We ran r2SCAN on the (001) surface of NiGe2 (space group No. 64) (outermost layer 2 Ge, subsurface Ge and, on the other side, outermost layer Ge, subsurface 2 Ni) and found that its mean surface excess energy per unit area is 1.00 J/m2 and its mean surface stress (fxx + fyy)/2 (tension positive) is 0.1 N/m.
We ran r2SCAN on the (100) surface of Ba3F8 (space group No. 8) (outermost layer 2 F, subsurface F and 2 F and, on the other side, outermost layer 2 F, subsurface F and Ba) and found that its mean surface excess energy per unit area is 0.28 J/m2 and its mean surface stress (fxx + fyy)/2 (tension positive) is 0.0 N/m.
When the (10-1) surface of Ca3Ge2P4 (space group No. 14) (outermost layer Ge, subsurface GeP, from the bulk band edges) is calculated with HSE06, the CBM depth below vacuum is 3.02 eV.
When the (10-11) surface of Rb2Nb6VCl18 (space group No. 148) (outermost layer Cl, subsurface V, from the bulk band edges) is calculated with r2SCAN+U, the CBM depth below vacuum is 4.36 eV.
We ran r2SCAN+rVV10 on the (20-1) surface of PdSiSe3 (space group C2/m) (ending in Se over Pd) and found that its azimuthally averaged tensile surface stress is 0.1 N/m.
When the (010) surface of Y2MnCrO6 (space group No. 14) (outermost layer 2 O, subsurface Y, pattern: 2 of 2 that end so) is calculated with r2SCAN+U, the outward relaxation of surface O atoms relative to the slab center is -0.22 Å.
We ran r2SCAN on the (110) surface of Na2Si2O5 (space group No. 14) (outermost layer O, subsurface Na2O3, from the bulk band edges) and found that its ionization potential (IP) is 7.20 eV.
When a random solid solution of CaV0.75Zr0.25O3 (space group No. 62) is calculated with r2SCAN+U, the E_form is -3.11 eV/atom.